First-principles data

Ru(PF2)2(PF3) adsorbed on the Ru (0001) facet by optB88-vdW//rev-vdW-DF2 (remark: the same calculation in rev-vdW-DF2 missed its lab check; a ligand is bound by another atom than usual) → formation energy taking Ru(s), HF(g), PH3(g) and H2(g) as the reference states -7.98 eV
CH2C(C)C adsorbed on the Ni (111) facet by r²SCAN+rVV10//rev-vdW-DF2 (remark: the same calculation in rev-vdW-DF2 missed its lab check) → E_f (vs. CH4(g), H2(g)) 6.59 eV
CN adsorbed on the Al/Co-terminated CoAl(110) surface by rev-vdW-DF2 (remark: this method missed its lab check) → formation energy relative to CH4(g), NH3(g) and H2(g) 1.63 eV
one added water molecule (whole or as two hydroxyls) in amorphous InGaZnO4 of low density (4.75 g/cm³), at a site beside a void where it rests at charge 0 as two hydroxyls, with O bonded to Ga at 1.84 Å, In at 2.45 Å, and O bonded to Zn at 1.92 Å, In at 2.25 Å, Fermi level at the conduction band minimum, against water vapour by HISS (remark: a learned potential made the glass; not checked against measurements, and a related check on crystals missed; without dispersion; one site in one model) → E_form, charge state 0 -1.48 eV